Computed values

cubic aluminum indium nitride Al6In2N in Fm-3m by TM (remark: doubtful) → density of states within about 0.2 eV of the Fermi energy 0.300 states/eV per atom
monoclinic cobalt chloride CoCl3 in C2/m by G0W0+BSE → median optical excitation energy 7.963 eV
trigonal ordered Cs0.5K0.5GeAs in P3m1 by HSE06 → computed smallest valence-to-conduction band gap at the same k-point 0.651 eV, median optical excitation energy 3.684 eV
orthorhombic HMnOI in Cmc2_1 by r2SCAN → CBM effective mass 0.34 m0
orthorhombic Cu-Al compound Cu5Al6 in Immm, on the lattice of Pt5Al6 by r²SCAN+rVV10 → density of states within about 0.4 eV of the Fermi energy 0.280 states/eV per atom
orthorhombic Co-Ga-Al compound Co6GaAl5 in Cmmm by HSE06 (remark: doubtful: it includes the strain energy of another functional's geometry) → formation enthalpy -0.40 eV per atom
Li2HgSiS3Se in P1 by mBJ → computed energy gap 3.20 eV
Mn4PdPt in Amm2 by PBEsol+DMFT → largest local d moment surviving at long times in the paramagnet 2.630 Bohr magnetons, largest instantaneous d-shell moment m_inst 3.108 Bohr magnetons
tetragonal Cs2NbO3F in I4mm, on the lattice of Rb2NbO3F by HSE06 → mean nearest-neighbour distance 2.207 Å, mean distance between the cesium site and the 9 closest atoms 2.975 Å
2H-InAgO2 in P63/mmc by HSE06 → computed energy gap 1.67 eV [lab value: InAgO2 (α, delafossite, R-3m): band gap = 1.9 eV]
C4H9Cl2F3O3PSeSb in P21/c by rVV10 → K_0 10 GPa
monoclinic silver cadmium sulfide Ag2CdS2 in P2_1/c by vdW-DF → formation enthalpy -0.33 eV per atom